r2SCAN meta-GGA run on orthorhombic LaScO3 in Pnma, -0.8% biaxial strain in the (001) plane finished: longest distance from Sc to its first shell of neighbours = 2.106 Å, strain normal to the (001) plane = 0.648 %